First-principles data

At the transition-state theory on rev-vdW-DF2//r2SCAN+rVV10 level, the etch step (*O)2(*SiH)SiF + HF(g) → (*O)(*SiH)SiF2 + *OH (HF breaking the Si-O back bond; O inserted in two of its back bonds) on H-terminated Si(100)-(2×1) (one H per dimer atom) (1.18 nm² slab model) (remark: r2SCAN+rVV10 missed its lab check on barriers) shows a log10 of the reaction rate per free site in s⁻¹ from the gas phase at 1 Torr and 25 °C of -4.4, a log10 of the reaction rate per free site in s⁻¹ from the gas phase at 1 Torr and 250 °C of -1.4, a log10 of the reaction rate per free site in s⁻¹ from the gas phase at 1 Torr and 600 °C of 0.2, a log10 of the rate constant in s⁻¹ for reaction from the adsorbed state at 25 °C of -0.7, a log10 of the rate constant in s⁻¹ for reaction from the adsorbed state at 250 °C of 4.6 and a log10 of the rate constant in s⁻¹ for reaction from the adsorbed state at 600 °C of 7.5.

According to transition-state theory on r2SCAN+rVV10, the ligand transfer O* + SF4 → O-SF3* + F*, which hands F to a top Si atom (originally bonded to 4 O) on amorphous SiO2 with a free OH coverage of 1.4 per nm² (A = 1.45 nm² per surface cell) (remark: not checked against measurements; one patch of a glass that a learned potential made; the site is in a strained three-membered ring; the surface is metastable, as it has a lower form) has a log10 of the reaction rate per free site (s⁻¹) from the gas at 1 Torr and 150 °C of -0.4, a log10 of the reaction rate per free site (s⁻¹) from the gas at 1 Torr and 250 °C of -0.3, a log10 of the reaction rate per free site (s⁻¹) from the gas at 1 Torr and 350 °C of -0.2, a log10 of the rate constant (s⁻¹) from the adsorbed state at 150 °C of 5.1, a log10 of the rate constant (s⁻¹) from the adsorbed state at 250 °C of 6.3 and a log10 of the rate constant (s⁻¹) from the adsorbed state at 350 °C of 7.1.